Calculated properties

At the PET-OMat-S (machine-learned potential) level, Nb₄Pb₄BiSb₃ (I4mm) shows an isotropic shear modulus μ (Hill approximation) of 47.04 GPa, a modulus of elasticity (Hill average) of 119.9 GPa, a c11 of 189.3 GPa, a c12 of 27.02 GPa, a c13 of 43.09 GPa and a c33 of 193.1 GPa.

At the PBEsol level, BaSr2O3 (C2/c) shows a polycrystalline longitudinal sound velocity of 5.253 km s⁻¹, a transverse sound velocity vt of the polycrystalline aggregate of 2.993 km s⁻¹ and a ΘD (elastic) of 377.3 K.

At the HSE06 level, Ge2Bi2Te5 (P1) (P1 order with 44% unlike pairs) shows an energy relative to the Cm ordering of -2.834 meV per atom.

At the r²SCAN+D3(BJ) level, C10H4Cl5NO2S (P-1) (-3% uniaxial strain along [001], other dimensions held) shows a total energy per atom referenced to zero strain of 0.918 meV per atom and a uniaxial tensile stress (negative in compression) of -0.665 GPa.

At the SevenNet-l3i5 (machine-learned potential) level, ordered Zr₀.₅Ti₃.₅AuAg (I4mm) ((001) in-plane biaxial strain of +2.25%) shows a total energy per atom referenced to zero strain of 2.062 meV per atom and a mean biaxial stress (tension positive) of 0.750 GPa.

At the PET-OMat-S (machine-learned potential) level, GaGe (F-43m) (on the lattice of SnGe) shows a c11 of 19.03 GPa, a c12 of 13.92 GPa and a c44 of -0.54 GPa.

At the r²SCAN-L level, Ir₃NiSi₂ (Fmmm) (remark: doubtful: it includes the strain energy of another functional's geometry) shows a formation energy of -0.46 eV/atom.

According to SOGGA11, MnCoBi₃ (Cmmm) has a DOS near EF (about ±0.2 eV) of 0.658 states/eV per atom, a spin polarization near the Fermi level of -12.22 % and a largest atomic spin magnetic moment of 3.666 Bohr magnetons.

At the r2SCAN level, Cd₂MgS₃ (Cc) shows a computed Eg of 2.29 eV.

According to PET-OMAD-S (machine-learned potential), Rb3KCd2Pb2 (Pm) has a bulk modulus B0 of 11 GPa.

According to HSE06, Ti₄AgAl₅ (P4/mmm) (+1.6% [001] uniaxial strain) has a DOS near EF (about ±0.2 eV) of 0.392 states/eV per atom.

According to HSE06, CaSnCl₄ (C2/m) ((100) in-plane biaxial strain of +2.4%) has a computed direct band gap of 3.921 eV.

At the r2SCAN level, La₂RhPdB₂N₂ (C2) shows a density ρ of 7.822 g/cm³, a mean NN distance of 1.904 Å, an a of 5.481 Å, a lattice parameter b of 16.43 Å, a c-axis lattice parameter of 7.593 Å and a lattice parameter β (conventional cell) of 90.02 °.

At the r²SCAN+SOC level, Sn3ZnS4 (R-3m) shows a DOS near EF (about ±0.2 eV) of 0.071 states/eV per atom.

At the MACE-MPA-0 (machine-learned potential) level, CeCuPO (R3̄m) shows a bulk modulus B0 of 117 GPa.

At the HSE06 level, VMo₂Se₂Te₄ (P3m1) shows a magnetic moment per atom of 0.12 μB per atom.

According to PET-MAD-S 1.6 (machine-learned potential), ordered Zr₁.₅Ti₀.₅CIn (P3m1) has a volume of 17.6 Å³/atom.

At the HISS level, CoCu₂Al₄ (C2/m) shows a volume of 13.3 Å³/atom.

At the HSE06 level, MgZn₂Cl₆ (C2/m) (lattice fixed to that of MgMn₂Cl₆) shows a computed Eg of 5.71 eV.

According to LDA, Ti₄CoNi₃Si₄ (Pm) (-4.5% [010] uniaxial strain) has a DOS near EF (about ±0.4 eV) of 0.626 states/eV per atom.

According to r²SCAN-L, gallium monoselenide (P6₃/mmc) has a computed Eg of 0.00 eV. Experimentally, GaSe (phase not stated) has a band gap of 2.13 eV.

At the SevenNet-0 (machine-learned potential) level, InAl₄N₂As₃ (R3m) shows a lowest q = 0 optical phonon frequency ν_opt (minus sign if imaginary) of 41.80 cm⁻¹.

According to MACE-MPA-0 (machine-learned potential), PbBi₂O₆ (P3̄1m) has a lowest q = 0 optical phonon frequency ν_opt (minus sign if imaginary) of 56.66 cm⁻¹.

According to HLE16, CrRuP (Pnma) has a largest atomic spin magnetic moment of 3.985 Bohr magnetons.